H4 Mg1 O4 Zn1 (#12), under uniaxial strain of +1.5% in the [010] direction, other dimensions fixed / HSE06@PBE / theoretical band gap 4.94 eV
Nb1 Si8 Ti3 (#25), -2% [100] uniaxial strain / rSCAN / theoretical band gap 0.00 eV
zirconium monosilicide (#225) / DFT (PBE) / elastic constant C44 22.28 GPa
CdZnGa4O8 (F-43m), at 10 GPa / DFT (PBEsol) (remark: without LO-TO splitting) / highest zone-center phonon 788 cm-1
Mo1 Se8 W3 (#25), +1.5% [010] uniaxial strain / GFN1-xTB (tight binding) / volume 19.3 Å³/atom
As1 In6 P4 Sb1 (#8) / MACE-MPA-0+D3(BJ) (machine-learned potential) / bulk modulus 65 GPa
silver selenide (#224) / PET-MAD-S 1.6 (machine-learned potential) / elastic constant C11 38.33 GPa / elastic constant C12 40.90 GPa / elastic constant C44 -3.05 GPa
F6 Li1 Mg2 Na1 (#38), -2% equibiaxial strain in (100) / DFT (PBEsol) / volume 10.1 Å³/atom
Hf1 N2 Zr1 (#123) / DFT (PBEsol) / bulk modulus 281 GPa
Cd1 Pb1 S1 Se1 (#160) / r2SCAN meta-GGA / theoretical band gap 0.88 eV
Mg4 S1 Se3 (#6), -3.6% [001] uniaxial strain / vdW-DF-cx / theoretical band gap 2.76 eV
Ag1 Os1 S3 (#161), +1% equibiaxial strain in (0001) / revPBE / density of states within about 0.2 eV of the Fermi level 0.697 states/eV per atom
Ir1 Si2 Ta1 (#31) / r2SCAN meta-GGA (remark: doubtful: it includes the strain energy of another functional's geometry) / formation energy -0.39 eV/atom
Sn3PtS6Se2 (Cm), at 1 GPa / PBE+D3(BJ) / electron effective mass 0.51 m_e
Ge1 O4 Ti1 (#216), keeping the GeSiO4 lattice / DFT-LDA / electron effective mass 3.27 m_e
Mo1 Te8 W3 (#6), at p = 4 GPa / DFT (PBEsol) / density of states within about 0.4 eV of the Fermi level 0.312 states/eV per atom
Ga1 In3 Sb4 (#8) / HSEsol / theoretical band gap 0.00 eV
gallium antimonide / DFT-LDA / Vickers hardness (empirical estimate) 4.857 GPa / longitudinal speed of sound in a polycrystal 4.116 km/s / transverse speed of sound in a polycrystal 2.386 km/s / elastic Debye temperature 259.2 K [measured: Knoop hardness 4.4 GPa, longitudinal speed of sound 4.3 km/s, transverse speed of sound 2.52 km/s, Debye temperature 266 K]
yttrium niobate (#119), biaxially strained by +2.4% in the (100) plane, cell otherwise fixed / DFT (PBEsol) / energy relative to the unstrained cell 17.58 meV/atom / mean in-plane stress, positive in tension 7.953 GPa
Ba2 O6 Ti1 Zr1 (#123), -0.75% equibiaxial strain in (001) / MACE-MPA-0 (machine-learned potential) / energy relative to the unstrained cell 1.597 meV/atom / mean in-plane stress, positive in tension -2.438 GPa
Co6 Pd1 (#12), -1.2% equibiaxial strain in (001) / MEAM (force field) / volume 11.6 Å³/atom
Al1 In3 P4 (#160), -1% equibiaxial strain in (0001) / DFT (PBEsol) / lattice constant a 4.043 Å / lattice constant c 40.28 Å / density 4.328 g/cm³ / mean distance to the nearest neighbour 2.462 Å / shortest distance from P to its first shell of neighbours 2.357 Å / longest distance from P to its first shell of neighbours 2.553 Å
C1 O8 Si2 Sn1 (#5), at p = 4 GPa / DFT (PBE) / longest distance from Si to its first shell of neighbours 1.657 Å / change in volume -8.940 %
La2 N1 P1 (#166), -0.5% equibiaxial strain in (0001) / DFT (PBE) (remark: doubtful) / density of states within about 0.2 eV of the Fermi level 0.115 states/eV per atom
Ge1 O4 W1 (#52), +1% equibiaxial strain in (010) / r2SCAN meta-GGA / lattice constant a 5.602 Å / lattice constant b 11.36 Å / lattice constant c 5.037 Å / density 6.639 g/cm³ / mean distance to the nearest neighbour 1.862 Å / shortest distance from W to its first shell of neighbours 1.803 Å
CdZn5O6 (P3m1), -1% biaxial strain in the (0001) plane / HSE06@PBE / theoretical band gap 1.70 eV
ZnSnO3 (R32), at 5 GPa / DFT (PBEsol) / electron effective mass 0.19 m_e
Y5AlN6 (P-6m2) / AM05 / theoretical smallest direct gap 1.066 eV
Cl1 Co2 N1 (#156) / DFT (PBEsol) / formation energy -0.02 eV/atom
Al1 In1 S3 (#8), under uniaxial strain of -3% in the [010] direction, other dimensions fixed / PBE+D3(BJ) / lowest optical phonon at the zone centre (negative if imaginary) 48.28 cm⁻¹ / mean electronic relative permittivity 6.955 / long-wavelength refractive index (mean over directions) 2.637
Al1 Cd1 Cl1 S2 (#10) / r2SCAN+D3(BJ) / electron effective mass 0.29 m_e
Fe1 Ni3 Pt1 (#107) / EAM (force field) / elastic constant C44 108.6 GPa